[r2SCAN+rVV10] amorphous phase of SrTiO3, reaction Sr-O + NH3 → Sr-NH2 + H-O of one molecule with one Sr-O bond, at one 2.54 Å bond picked for a low transition state, with the attacked Sr bonded to 6 O, and the leaving O to 1 Ti and 3 Sr at angles of 98°, 109° and 133° to the bond, before the molecule comes (remark: a learned potential made the glass): net atomic charge on the attacked Sr (Bader) = 1.62 e, q_Bader(leaving O) = -1.29 e